Calculated properties

| Crystal | Symmetry | System | Method | Remark | Result |
|---|---|---|---|---|---|
| monoclinic indium gallium zinc oxide (InGaZnO₄) | P2/m | vacancy–aluminum defect pair (V_O–Al_Ga), ordered cation arrangement, O site bonded to 1 Ga and 3 In at 2.15 Å on average, net magnetization 0 μB (q = +2), 1 μB (q = +1) | r²SCAN | one charge is never the lowest (negative U); the pair isn't bound at some charges; one charge would lose its carrier to a band; from an extrapolated curve; such values missed their lab check | relaxation energy in charge state +1, from the equilibrium geometry of charge state +2 0.59 eV; Huang–Rhys factor in charge state +1, starting from the geometry of charge state +2 23 |
| β-Si3N4 | P63/m | P on N's site, on the N site with 3 Si neighbours at a mean 1.74 Å, net spin 1 μB at charge -1 and 0 μB at charge -2, in a metastable form at charge -2 | DD-r²SCAN | one charge is never the lowest (negative U); such values missed their lab check | relaxation energy in charge state -1, from the equilibrium geometry of charge state -2 1.98 eV; Huang–Rhys factor in charge state -1, starting from the geometry of charge state -2 38; ħω_eff, charge state q = -1, along the -1/-2 configuration coordinate 48 meV; relaxation energy in charge state -2, from the equilibrium geometry of charge state -1 1.51 eV; Huang–Rhys factor in charge state -2, starting from the geometry of charge state -1 26; ħω_eff, charge state q = -2, along the -1/-2 configuration coordinate 52 meV |
| diamond cubic elemental silicon | - | hydrogen–platinum defect pair (Hᵢ–Pt_Si), spin magnetic moments of 0 and 1 μB in charge states +1 and 0, respectively | r²SCAN | such values missed their lab check | relaxation energy in charge state +1, from the equilibrium geometry of charge state 0 0.08 eV; Huang–Rhys factor in charge state +1, starting from the geometry of charge state 0 6.5; ħω_eff, charge state q = +1, along the +1/0 configuration coordinate 13 meV; relaxation energy in charge state 0, from the equilibrium geometry of charge state +1 0.12 eV; Huang–Rhys factor in charge state 0, starting from the geometry of charge state +1 9.2; ħω_eff, charge state q = 0, along the +1/0 configuration coordinate 13 meV |
| monoclinic hafnium dioxide | P2₁/c | hydrogen–fluorine defect pair (Hᵢ–F_O), O site, CN = 4 (Hf), d_avg = 2.20 Å, M = 1 μB (q = -1), 0 μB (q = -2), metastable at q = -1 | HISS | it has rearranged away from the named sites; one charge is never the lowest (negative U); such values missed their lab check | relaxation energy in charge state -1, from the equilibrium geometry of charge state -2 1.06 eV; Huang–Rhys factor in charge state -1, starting from the geometry of charge state -2 33; ħω_eff, charge state q = -1, along the -1/-2 configuration coordinate 26 meV; relaxation energy in charge state -2, from the equilibrium geometry of charge state -1 0.93 eV; Huang–Rhys factor in charge state -2, starting from the geometry of charge state -1 27; ħω_eff, charge state q = -2, along the -1/-2 configuration coordinate 27 meV |
| quartz (silicon(IV) oxide) | P3₂21 | silicon self-interstitial (Siᵢ), total magnetic moment 0 μB for q = +2 and 1 μB for q = +1, metastable configuration at q = +1 | HSE06 | such values missed their lab check | relaxation energy in charge state +2, from the equilibrium geometry of charge state +1 1.33 eV; relaxation energy in charge state +1, from the equilibrium geometry of charge state +2 1.89 eV |
| 4H-carborundum | - | interstitial tungsten atom (Wᵢ), spin magnetic moments of 1 and 0 μB in charge states +3 and +2, respectively | DD-r²SCAN | such values missed their lab check | relaxation energy in charge state +3, from the equilibrium geometry of charge state +2 0.39 eV; Huang–Rhys factor in charge state +3, starting from the geometry of charge state +2 11; ħω_eff, charge state q = +3, along the +3/+2 configuration coordinate 28 meV; relaxation energy in charge state +2, from the equilibrium geometry of charge state +3 0.43 eV; Huang–Rhys factor in charge state +2, starting from the geometry of charge state +3 12; ħω_eff, charge state q = +2, along the +3/+2 configuration coordinate 30 meV |
| alpha-aluminium oxide | - | ruthenium substituting for aluminum (Ru_Al), total magnetic moment 2 μB for q = -3 and 1 μB for q = -4, metastable configuration at q = -3 | HSE06 | one charge is never the lowest (negative U); an unsure charge correction; such values missed their lab check | relaxation energy in charge state -3, from the equilibrium geometry of charge state -4 2.97 eV |